| Formula | Functional | Calculated VBM–CBM gap [eV] | experiment |
|---|---|---|---|
| zinc-blende SiC | DFT-HSE06 | 2.22 | band gap 2.36 eV (3C, 298 K) |